Calculated properties

Compound	Symmetry	Functional	Remark	Energy of mixing from Ac2NSeI and Ac2NTeI in the C2/m structure [meV/atom]
Ac4N2TeSeI2	Cm	HSE06	doubtful: it includes the strain energy of another functional's geometry	10.01